First-principles data

substrate-free Hf0.5Zr0.5O2 film with a thickness of 16 cation layers, cut parallel to the (101) plane of the polar Pca21 crystal, polar axis c, Hf and Zr in alternate planes, bare; LDA on r2SCAN+rVV10 geometries (remark: not checked against measurements); relative energy of the parent bulk polymorph, referenced to bulk monoclinic P21/c: 43.3 meV per cation
substrate-free HfO2 film with a thickness of 5 cation layers, cut parallel to the (111) plane of the polar Pca21 crystal, polar axis c, with 1 × (O replaced by 2 F) on each face per 45 Å² cell; r2SCAN on r2SCAN+rVV10 geometries (remark: not checked against measurements); relative energy of the parent bulk polymorph, referenced to bulk monoclinic P21/c: 61.7 meV per cation; vacuum-level shift on going from the negatively to the positively polarised face: -2.34 eV
free-standing ZrO2 slab (parent phase: tetragonal P42/nmc, orientation: (100), cation layers: 8), indexed on a 3.6 × 3.6 × 5.2 Å cell, with 1 H2O taken up on each face per 37 Å² cell; PBEsol on r2SCAN+rVV10 geometries (remark: not checked against measurements); relative energy of the parent bulk polymorph, referenced to bulk monoclinic P21/c: 78.7 meV per cation